Calculated properties

1. single gas-phase pair of neutral H and F atoms, lowest-energy electronic solution found, classical scattering integral over the repulsive part of the pair potential, energy as ECM: scalar-relativistic r2SCAN (remark: not checked against measurements) elastic momentum-transfer cross section Qm at 100 eV 0.362 Å², elastic momentum-transfer cross section Qm at 300 eV 0.156 Å², elastic momentum-transfer cross section Qm at 1000 eV 0.0423 Å²